{"formula": "orthorhombic Ca1 Mg2 Pd1", "sg": "Cmcm", "xc": "r²SCAN", "shear modulus [GPa]": 19, "Young's modulus [GPa]": 51}
{"formula": "tetragonal Ga1 Mg12 N4 P3", "sg": "P4/mmm", "xc": "r²SCAN", "magnetic moment [μB/atom]": 0.02}
{"formula": "trigonal B2 Hf1 O5", "sg": "P31", "xc": "HSE", "computed least direct gap [eV]": 6.21}
{"formula": "trigonal Hf1 O50 W24", "sg": "P3", "xc": "r²SCAN", "shear modulus [GPa]": 137, "Young's modulus [GPa]": 347}
{"formula": "triclinic N4 O8 Ta4 Ti1 Zr1", "sg": "P-1", "case": "gap: own, wavelength: 589, thickness: 500", "xc": "r2SCAN with independent particles and r2SCANh's gap, at long wavelengths", "long-wave refractive index by independent particles": 2.57, "long-wave birefringence by independent particles": 0.115}
{"formula": "zinc blende CoN", "case": "(331) slab", "xc": "r²SCAN", "surface energy [J/m2]": 1.51}
{"formula": "monoclinic Al5 Ca4 Fe1 H2 O26 Si6", "sg": "Pm", "xc": "HSE06, on the structure from r2SCAN+U", "electronic permittivity": 2.94}
{"formula": "Zn2AuInSn2Te8", "sg": "P-4", "xc": "r2SCAN+rVV10", "bulk modulus [GPa]": 31}